| Formula | Symmetry | System | Method | Remark | Result |
|---|---|---|---|---|---|
| monoclinic InTaO4 | #12 | - | r²SCAN | - | calculated smallest valence-to-conduction band gap at the same k-point 4.673 eV |
| trigonal CrSCl | #156 | - | rVV10 | - | maximum atom-resolved spin moment 2.935 μB; MAE (positive for easy axis) 0.020 meV/atom; K_MCA (> 0 for an easy axis) 0.163 MJ/m³; orbital magnetic moment μL of the most magnetic species -0.018 μB |
| MgRh3In2 | Cmmm | (010) surface, 13.4 Å film | DFT-LDA | - | density of states N(E) averaged over approximately EF ± 0.2 eV 0.458 states/eV per atom |
| tetragonal Nb3Te2 | #139 | neutral niobium antisite on the tellurium site, 25-site supercell | r2SCAN+rVV10 | - | density of states N(E) averaged over approximately EF ± 0.4 eV 0.610 states/eV per atom |
| trigonal CaMg2AsSb | #156 | - | r²SCAN | - | average volume per atom 25.8 Å3/atom |
| tetragonal CaSiN2 | #122 | neutral silicon-site vacancy, 64-site supercell | r²SCAN | - | mean radial shift ⟨Δr⟩ of the defect's first neighbours (negative if inward) 0.255 angstrom; maximum host-atom displacement 0.320 angstrom |
| triclinic Ti5Mo | #2 | (110) face, 5.3 Å slab | GGA-PBEsol | - | surface energy γ 2.36 J/m^2 |
| AgCuBiO4 | Imma | neutral Bi interstitial, 28-atom cell, from the pure elements | MACE-MPA-0 (machine-learned potential) | - | formation energy E_f -2.17 eV |
| tetragonal MgAuCu2 | #139 | (100) face, 7.7 Å slab | GGA-PBEsol | - | surface energy γ 1.34 J/m^2 |
| Fe2PVO7 | - | (010) surface slab, ~8 Å thick ({11-20} of the parent hexagonal lattice), outermost O replaced by S | HISS | - | maximum atom-resolved spin moment 3.505 μB |
| ScZrRuGa | P4mm | (110) surface, 6.9 Å film | r²SCAN | - | surface energy γ 1.77 J/m^2 |
| ZrPtNiPd3 | R3m | - | SevenNet-l3i5 (machine-learned potential) | doubtful: the cell and its end members may not have kept one structure | enthalpy of mixing ΔH_mix from the F-43m end members ZrPtNi4 and ZrPtPd4 -3.274 meV/atom |
| orthorhombic La4Cd2Zn2SbP3O4 | #42 | - | GGA-PBEsol | - | enthalpy of mixing ΔH_mix from the P-4m2 end members La2CdZnSb2O2 and La2CdZnP2O2 13.38 meV/atom |
| tetragonal Y10FeNiTe8 | #83 | - | GGA-PBEsol | - | average volume per atom 27.1 Å3/atom |
| tetragonal In4GaAsSb4 | #119 | (100) face, 4.5 Å slab | r²SCAN | - | surface energy γ 0.40 J/m^2 |
| cubic Ba2CdTeO6 | #225 | - | MACE-MPA-0 (machine-learned potential) | - | average volume per atom 15.5 Å3/atom |